Ca₂YZn₉ in R3̄m; r²SCAN; color coordinate L* 87; a* value -2; b* value 17; C* 17
CuIn₂ in Fm3̄m; r²SCAN; color coordinate L* 91; a* value -5; b* value -3; C* 5
TaVNiIr in Pmmm; r²SCAN; color coordinate L* 82; a* value 0.00; b* value 4; C* 4
Sc₂AuAl₂ in P4/mbm; r²SCAN; color coordinate L* 75; a* value -2; b* value -2; C* 3
ordered Hf₀.₉₃₇₅Zr₀.₀₆₂₅ in P6̄m2; r²SCAN; color coordinate L* 81; a* value -5; b* value 0.00; C* 5
MgNi₃Zn₄ in P4/mmm; r²SCAN; color coordinate L* 73; a* value 5; b* value 0.00; C* 5
Nb₄ZnC₃ in P6₃/mmc; r²SCAN; color coordinate L* 81; a* value -3; b* value 0.00; C* 3
CaMgNiGe₂ in I4̄m2; r²SCAN; color coordinate L* 74; a* value -5; b* value -3; C* 6
Mg2ZnAl2 in P4/mbm; r²SCAN; color coordinate L* 91; a* value 0.00; b* value 0.00; C* 0.00
Mn₆C₂N in P3̄1m; r²SCAN; color coordinate L* 77; a* value 1; b* value 2; C* 3
La₂Au₄InGe₃ in P4̄m2; r²SCAN; color coordinate L* 78; a* value 2; b* value 3; C* 3
La₄GeS₃ in R3̄m; r2SCAN+rVV10; color coordinate L* 59; a* value -5; b* value 0.00; C* 5